First-principles data

CoCu<sub>3</sub>Al<sub>8</sub> (space group C2) | MACE-MPA-0 (machine-learned potential) | formation enthalpy: -0.2 eV per atom
CsRbBi<sub>2</sub>F<sub>8</sub> (space group P2/m) | WC | formation enthalpy: -2.8 eV per atom
SnZnSi<sub>2</sub>O<sub>6</sub> (space group C2/c) | SevenNet-0 (machine-learned potential) | formation enthalpy: -2.2 eV per atom
Ir<sub>2</sub>PtCoSi<sub>4</sub> (space group Pm) | rSCAN (remark: doubtful: it includes the strain energy of another functional's geometry) | formation enthalpy: -0.6 eV per atom
perovskite cesium cadmium fluoride | SCAN | formation enthalpy: -2.7 eV per atom
DyNiGa<sub>3</sub> (space group Cmcm) | PBE | formation enthalpy: -0.6 eV per atom
Sr<sub>2</sub>ZrHfO<sub>6</sub> (space group P4/mmm) | r²SCAN (remark: doubtful: it includes the strain energy of another functional's geometry) | formation enthalpy: -3.7 eV per atom
FeAl<sub>2</sub>B<sub>6</sub> (space group R-3m) | MACE-MPA-0 (machine-learned potential) | formation enthalpy: 0.0 eV per atom
Zn<sub>3</sub>In<sub>2</sub>GeO<sub>8</sub> (space group Cm) | LDA (remark: doubtful: it includes the strain energy of another functional's geometry) | formation enthalpy: -1.8 eV per atom
TiWN<sub>2</sub> (space group Pmm2) | PET-OMat-S (machine-learned potential) | formation enthalpy: -1.1 eV per atom
Pb<sub>2</sub>BiNbO<sub>6</sub> (space group P4/mmm) | PBE (remark: doubtful: it includes the strain energy of another functional's geometry) | formation enthalpy: -1.4 eV per atom
Mg3SSe2 (space group P3m1) | LDA (remark: doubtful: it includes the strain energy of another functional's geometry) | formation enthalpy: -1.3 eV per atom
ZnNiSb<sub>2</sub> (space group P-3m1) | PET-OMat-S (machine-learned potential) | formation enthalpy: -0.1 eV per atom
TaNbN<sub>2</sub> (space group P-6m2) | PET-OMAD-S (machine-learned potential) | formation enthalpy: -1.4 eV per atom
lanthanum orthoantimonate (space group Cmc2<sub>1</sub>) | PBE | formation enthalpy: -2.4 eV per atom
Sc<sub>2</sub>InGaO<sub>6</sub> (space group P-6m2) | rSCAN (remark: doubtful: it includes the strain energy of another functional's geometry) | formation enthalpy: -2.8 eV per atom
Fe<sub>2</sub>Al<sub>5</sub>Si<sub>5</sub> (space group Cmcm) | PBE | formation enthalpy: -0.1 eV per atom
GaFeO<sub>3</sub> (space group R-3) | PBEsol (remark: doubtful: it includes the strain energy of another functional's geometry) | formation enthalpy: -1.7 eV per atom
Ni<sub>4</sub>AuAgSn<sub>4</sub> (space group Pm) | LDA | formation enthalpy: -0.2 eV per atom
Sc<sub>3</sub>SnC (space group Pm-3m) | PBEsol | formation enthalpy: -0.9 eV per atom
HfZr3O8 (space group Pmmm) | PBEsol | formation enthalpy: -3.5 eV per atom
TaBGe<sub>2</sub> (space group P3m1) | r²SCAN | formation enthalpy: 0.3 eV per atom
RuCoB2 (space group P21/m) | SCAN | formation enthalpy: -0.2 eV per atom
Mn<sub>3</sub>Ru<sub>3</sub>Ge<sub>2</sub> (space group Amm2) | PBEsol (remark: doubtful: it includes the strain energy of another functional's geometry) | formation enthalpy: 0.0 eV per atom